compound; method; remark; result
isolated Ni adatom on Cl-terminated Si(100)-(2×1) (one Cl per dimer atom); HSE06//r²SCAN+rVV10; "the same calculation in r2SCAN+rVV10 missed its lab check on barriers; it lies within the top layers, so is no ordinary adatom"; "Ea for hopping along the fast-diffusion direction 1.050 eV; Ed (hopping, second easiest direction) 1.144 eV"
Ru adatom (single) on Ru(0001), top layer Ru_3Ti in composition; r²SCAN+rVV10; "not checked against measurements; the added element's arrangement is assumed"; Ea for hopping along the fast-diffusion direction 0.701 eV